GeO2 (I41/amd) | r2SCAN | density-of-states mass of the electrons 0.295 mₑ | electron mass in the lightest direction 0.289 mₑ | electron mass in the heaviest direction 0.322 mₑ | least vertical distance from the electrons' band to the next, near its edge 3.20 eV | density-of-states mass of the holes 9.361 mₑ | hole mass in the lightest direction 2.192 mₑ
russellite BWO | r2SCAN | density-of-states mass of the electrons 3.36 mₑ | electron mass in the lightest direction 0.76 mₑ | electrons' distance to the next band at their edge 0.03 eV | density-of-states mass of the holes 5.18 mₑ | hole mass in the lightest direction 2.53 mₑ | hole mass in the heaviest direction 6.77 mₑ
trigonal NaLiZnS$_{2}$ (P3m1, No. 156) | r2SCAN | density-of-states mass of the electrons 0.25 mₑ | electron mass in the lightest direction 0.21 mₑ | electron mass in the heaviest direction 0.37 mₑ | electrons' distance to the next band at their edge 3.06 eV | density-of-states mass of the holes 3.22 mₑ | hole mass in the lightest direction 1.27 mₑ
orthorhombic TlInCl$_{2}$ (Pmmn, No. 59) | r2SCAN+rVV10 | density-of-states mass of the electrons 0.66 mₑ | electron mass in the lightest direction 0.32 mₑ | electron mass in the heaviest direction 0.43 mₑ | electrons' distance to the next band at their edge 0.50 eV | density-of-states mass of the holes 0.93 mₑ | hole mass in the lightest direction 0.26 mₑ
tetragonal tristrontium silicate (Sr$_{3}$SiO$_{5}$) (P4/ncc, No. 130) | r2SCAN | density-of-states mass of the electrons 0.42 mₑ | electron mass in the lightest direction 0.42 mₑ | electron mass in the heaviest direction 0.43 mₑ | electrons' distance to the next band at their edge 0.37 eV | density-of-states mass of the holes 8.88 mₑ | hole mass in the lightest direction 1.59 mₑ
trigonal Sn$_{2}$Te$_{3}$I$_{4}$ (P$\bar{3}$m1, No. 164) | r2SCAN | density-of-states mass of the electrons 0.38 mₑ | electron mass in the lightest direction 0.22 mₑ | electron mass in the heaviest direction 3.99 mₑ | electrons' distance to the next band at their edge 0.52 eV | density-of-states mass of the holes 5.70 mₑ | hole mass in the lightest direction 1.22 mₑ
hexagonal Sr$_{3}$(BO$_{3}$)P (P6$_{3}$/mmc, No. 194) | r2SCAN | density-of-states mass of the electrons 0.37 mₑ | electron mass in the lightest direction 0.34 mₑ | electron mass in the heaviest direction 0.51 mₑ | electrons' distance to the next band at their edge 0.31 eV | density-of-states mass of the holes 6.72 mₑ | hole mass in the lightest direction 0.41 mₑ
hexagonal ordered In$_{0.5}$Ga$_{0.5}$S (P6$_{3}$mc, No. 186) | r2SCAN | density-of-states mass of the electrons 0.23 mₑ | electron mass in the lightest direction 0.21 mₑ | electron mass in the heaviest direction 0.29 mₑ | electrons' distance to the next band at their edge 0.54 eV | density-of-states mass of the holes 1.64 mₑ | hole mass in the lightest direction 0.24 mₑ
zircon-type bismuth orthovanadate | r2SCAN | density-of-states mass of the electrons 6.38 mₑ | electron mass in the lightest direction 0.56 mₑ | electron mass in the heaviest direction 5.88 mₑ | electrons' distance to the next band at their edge 0.81 eV | density-of-states mass of the holes 1.68 mₑ | hole mass in the lightest direction 0.42 mₑ
monoclinic silver monoxide | r2SCAN | density-of-states mass of the electrons 1.99 mₑ | electron mass in the lightest direction 0.29 mₑ | electron mass in the heaviest direction 1.60 mₑ | electrons' distance to the next band at their edge 0.90 eV | density-of-states mass of the holes 3.35 mₑ | hole mass in the lightest direction 1.05 mₑ
PbBI5 (I-4) | r2SCAN+rVV10 | density-of-states mass of the electrons 2.56 mₑ | electron mass in the lightest direction 0.23 mₑ | electron mass in the heaviest direction 2.82 mₑ | electrons' distance to the next band at their edge 0.23 eV | density-of-states mass of the holes 2.82 mₑ | hole mass in the lightest direction 0.14 mₑ
tetragonal CABB | r2SCAN+rVV10 | density-of-states mass of the electrons 0.82 mₑ | electron mass in the lightest direction 0.32 mₑ | electron mass in the heaviest direction 0.33 mₑ | electrons' distance to the next band at their edge 2.12 eV | density-of-states mass of the holes 0.91 mₑ | hole mass in the lightest direction 0.34 mₑ
NaZn3GaO5 (P1) | r2SCAN | density-of-states mass of the electrons 0.27 mₑ | electron mass in the lightest direction 0.27 mₑ | electron mass in the heaviest direction 0.28 mₑ | electrons' distance to the next band at their edge 5.00 eV | density-of-states mass of the holes 3.80 mₑ | hole mass in the lightest direction 1.81 mₑ
CaAl2P2 (P63/mmc) | r2SCAN+rVV10 | density-of-states mass of the electrons 1.49 mₑ | electron mass in the lightest direction 0.26 mₑ | electron mass in the heaviest direction 2.91 mₑ | electrons' distance to the next band at their edge 0.11 eV | density-of-states mass of the holes 0.36 mₑ | hole mass in the lightest direction 0.12 mₑ
CuAuCl2 (C2/c) | r2SCAN | density-of-states mass of the electrons 0.25 mₑ | electron mass in the lightest direction 0.20 mₑ | electron mass in the heaviest direction 0.32 mₑ | electrons' distance to the next band at their edge 0.39 eV | density-of-states mass of the holes 2.01 mₑ | hole mass in the lightest direction 0.45 mₑ
3R-MoTe2 (R3m) | r2SCAN | density-of-states mass of the electrons 1.87 mₑ | electron mass in the lightest direction 0.50 mₑ | electron mass in the heaviest direction 0.62 mₑ | electrons' distance to the next band at their edge 0.83 eV | density-of-states mass of the holes in r2SCAN 1.49 mₑ | hole mass in the lightest direction 1.23 mₑ